First-principles data

According to SevenNet-l3i5 (machine-learned potential), SrZn2Pd3 (space group #191) has a bulk modulus B0 of 95 GPa.
At the DFT (r2SCAN) level, Na2AsF5 (space group #107) (remark: without LO-TO splitting) shows a highest phonon wavenumber at q = 0 (without LO–TO splitting) of 657 cm-1.
At the GFN1-xTB (tight binding) level, ordered PbS0.25Se0.5Te0.25 (space group #160) (under an applied pressure of 3 GPa) (remark: without LO-TO splitting) shows a highest phonon wavenumber at q = 0 (without LO–TO splitting) of 275 cm-1.
At the DFT-PBEsol level, MgCd2Te3 (space group Cmc21) (-2.25% uniaxial strain along [001]) (remark: doubtful) shows an average high-frequency dielectric constant of 7.297 and a static refractive index n(0) averaged over directions of 2.701.
At the GAM level, NaIrS2 (space group #164) (remark: without LO-TO splitting) shows a highest phonon wavenumber at q = 0 (without LO–TO splitting) of 318 cm-1.
At the DFT (r2SCAN) level, Sc2ZrIn (space group #123) (-2% isotropic strain within the (001) plane) shows a cell parameter a of 3.276 Å, a c of 8.533 Å, a D_calc of 5.365 g/cm^3, a mean nearest-neighbour (NN) spacing of 3.127 Å, a shortest Sc–neighbor distance in the first coordination shell of 3.105 Å and a maximum first-shell bond length around scandium of 3.276 Å.
At the hybrid DFT (HSE06) level, NaFeO6Cl (space group #149) shows a calculated bandgap energy of 2.98 eV.
According to MS1, CsAgHgSe2 (space group #119) has a CBM effective mass of 0.15 m0.
At the DFT-PBEsol level, wolframite-type InVO4 (space group P2/c) shows a static εr of 32.6.
At the DFT (r2SCAN) level, ordered Co2Ga0.5Al0.5Sn (space group #47) shows an average distance between Sn and its 8 nearest neighbours of 2.589 Å.
At the MACE-MPA-0 (machine-learned potential) level, ordered Mg0.75Cd0.25O (space group #166) shows a bulk modulus B0 of 143 GPa.
According to rVV10, MgTl2Te4 (space group R-3m) (remark: without LO-TO splitting) has a highest phonon wavenumber at q = 0 (without LO–TO splitting) of 203 cm-1.